## diamond-cubic Ge, C interstitial (C$_\text{i}$)
r2SCAN results
nearest-neighbour C–Ge distance, charge state +1: 1.87 Å
nearest-neighbour C–Ge distance, charge state 0: 1.88 Å
nearest-neighbour C–Ge distance, charge state -1: 1.91 Å